{"formula": "Rb4NaTlO4", "sg": "P21212", "xc": "r²SCAN", "net magnetic moment μ [μB/atom]": 0.00}
{"formula": "CsFe₂P₅O₁₆", "sg": "Pc", "xc": "r²SCAN+U", "net magnetic moment μ [μB/atom]": 0.00}
{"formula": "lutetium tantalum oxide (LuTaO₄)", "sg": "Cmcm", "xc": "GGA-PBE", "net magnetic moment μ [μB/atom]": 0.00}
{"formula": "YbMgAg intermetallic", "sg": "Pnma", "xc": "r²SCAN", "net magnetic moment μ [μB/atom]": 0.00}
{"formula": "cubic Ca₃AsN", "xc": "r²SCAN+rVV10", "net magnetic moment μ [μB/atom]": 0.00}
{"formula": "LiBeP", "sg": "P4/nmm", "xc": "r²SCAN", "net magnetic moment μ [μB/atom]": 0.00}
{"formula": "MgCdS2", "sg": "Pna21", "xc": "r²SCAN+rVV10", "net magnetic moment μ [μB/atom]": 0.00}
{"formula": "cesium calcium silicide (Cs₂CaSi₄)", "sg": "Cmcm", "xc": "r²SCAN", "net magnetic moment μ [μB/atom]": 0.00}
{"formula": "cerium lutetium protactinium oxide (CeLuPaO₆)", "sg": "Cmcm", "xc": "HSE06", "net magnetic moment μ [μB/atom]": 0.00}
{"formula": "CsC₂N₃", "sg": "R3", "xc": "r²SCAN", "net magnetic moment μ [μB/atom]": 0.00}
{"formula": "lithium cobalt oxide (Li₂CoO₃)", "sg": "Fdd2", "xc": "r²SCAN+U", "net magnetic moment μ [μB/atom]": 0.00}
{"formula": "Cs2KAsF6", "sg": "Fm-3m", "xc": "HSE06", "net magnetic moment μ [μB/atom]": 0.00}
{"formula": "manganese iron fluoride (MnFeF₆)", "sg": "P-1", "xc": "r²SCAN", "net magnetic moment μ [μB/atom]": 0.12}
{"formula": "lithium magnesium nickel hydride (LiMgNiH₆)", "sg": "F-43m", "xc": "r²SCAN", "net magnetic moment μ [μB/atom]": 0.00}
{"formula": "copper silicide (Cu₃Si)", "sg": "I4/mmm", "xc": "r²SCAN", "net magnetic moment μ [μB/atom]": 0.00}
{"formula": "V₂NiB₂H", "sg": "P4/mbm", "xc": "r²SCAN", "net magnetic moment μ [μB/atom]": 0.00}
{"formula": "marcasite FeS₂", "xc": "GGA-PBE", "net magnetic moment μ [μB/atom]": 0.00}
{"formula": "CdCl2-type CdBr₂", "xc": "r²SCAN+D4", "net magnetic moment μ [μB/atom]": 0.00}
{"formula": "cesium nickel palladium fluoride (Cs₂NiPdF₆)", "sg": "R3m", "xc": "r²SCAN+U", "net magnetic moment μ [μB/atom]": 0.20}
{"formula": "Cu₂B₂S₃", "sg": "Cmcm", "xc": "r²SCAN", "net magnetic moment μ [μB/atom]": 0.00}
{"formula": "Cs2CaMoF6", "sg": "Fm-3m", "xc": "r²SCAN", "net magnetic moment μ [μB/atom]": 0.00}
{"formula": "U₂O₃(PO₄)₂", "sg": "I4/mmm", "xc": "r²SCAN", "net magnetic moment μ [μB/atom]": 0.00}
{"formula": "MgV2O5", "sg": "Cmcm", "xc": "r²SCAN+U", "net magnetic moment μ [μB/atom]": 0.00}
{"formula": "lithium niobium oxide (Li₃Nb₄O₈)", "sg": "P2/m", "xc": "r²SCAN", "net magnetic moment μ [μB/atom]": 0.00}